First-principles data

NiAsO4 (space group I41md) was studied in GAM, where its net magnetic moment μ equals 0.17 μ_B/atom.
A (010) film of Co2Pt2NiAl (about 7 Å thick (on the ordered crystal's own axes), with Cu for the outermost Al) was studied in r2SCAN meta-GGA, where its net magnetic moment μ equals 0.85 μ_B/atom.
Within DFT-LDA, Hf6MnAs2 (space group P-62m) is found to have a net magnetic moment μ of 0.06 μ_B/atom.
Within r2SCAN meta-GGA, a (110) film of CoPt5 (about 8 Å thick ({100} on the underlying cubic axes), with Ir for the outermost Co) is found to have a net magnetic moment μ of 0.39 μ_B/atom.
A sheet of CrPS3Te (space group C2/m) (1 layer) was studied in mTASK, where its net magnetic moment μ equals 0.50 μ_B/atom.
Within r2SCAN meta-GGA, WTi2VO8 (space group Cmmm) (remark: not the ground state) is found to have a net magnetic moment μ of 0.25 μ_B/atom.
MnGeSe4 (space group P2/m) was studied in OFR2, where its net magnetic moment μ equals 0.46 μ_B/atom.
A (10-10)-oriented surface of V2Fe3Si (space group P63/mmc) (12.0 Å film) was studied in vdW-DF2 (remark: doubtful), where its net magnetic moment μ equals 0.63 μ_B/atom.
Within PBEsol+SOC, a (0001)-oriented surface of EuCd2Sb2 (space group P-3m1) (22.3 Å film) is found to have a net magnetic moment μ of 1.39 μ_B/atom.
Within r²SCAN+rVV10, the (11-20) surface of InMnGaF6 (space group P312) (5.4 Å film) is found to have a net magnetic moment μ of 0.56 μ_B/atom.
A sheet of Ti3VTe8 (space group R-3m) (1 layer) was studied in HSE12, where its net magnetic moment μ equals 0.15 μ_B/atom.
Cs2ScCoBr6 (space group P-3m1) was studied in DFT-LDA, where its net magnetic moment μ equals 0.20 μ_B/atom.
Within EV93, a (001)-oriented surface of thallium manganese chloride (space group Pnma) (21.7 Å film) is found to have a net magnetic moment μ of 1.00 μ_B/atom.
Within HSE06 hybrid DFT, a (110)-oriented surface of CoPtNi3 (space group I4mm) (3.6 Å film) is found to have a net magnetic moment μ of 1.09 μ_B/atom.
Within HSE12s, a (110)-oriented surface of CoFe (space group Pm-3m) (9.9 Å film) is found to have a net magnetic moment μ of 2.50 μ_B/atom.
Within DFT-LDA, a (010)-oriented surface of CaMnF6 (space group C2/m) (5.7 Å film) is found to have a net magnetic moment μ of 0.38 μ_B/atom.